LDA gives Ga₅AlN₃Sb₃ [Cm] (remark: doubtful: it includes the strain energy of another functional's geometry) an E_f of -0.38 eV per atom.